CHfTi [Pmn2$_{1}$, orthorhombic]
functional: BEEF-vdW
average DOS within approximately ±0.2 eV of the Fermi level: 0.650 states/eV per atom

BaGaPdSr [R3m, rhombohedral]
functional: vdW-DF2
average DOS within approximately ±0.2 eV of the Fermi level: 1.049 states/eV per atom
Fermi velocity averaged over the Fermi surface: 3.041 10⁵ m/s

HfNTa [P3m1, trigonal]
functional: HSE06 hybrid DFT
average DOS within approximately ±0.2 eV of the Fermi level: 0.190 states/eV per atom
Fermi velocity averaged over the Fermi surface: 5.606 10⁵ m/s

beryllium antimonide [P$\bar{3}$m1, trigonal]
functional: DFT (PBEsol)
average DOS within approximately ±0.2 eV of the Fermi level: 0.204 states/eV per atom